Q: What does r2SCAN give for the (01-13) surface plane of trigonal Li₃LaAs₂ (space group P-3m1)?
A: The surface energy is 0.72 J/m^2.